DFT results

## Sr-Ir-Co-Pd compound Sr8Ir4CoPd3 [#160]
SevenNet-0 (machine-learned potential) results
lowest ω_opt(Γ) (< 0 if imaginary): 28.12 cm-1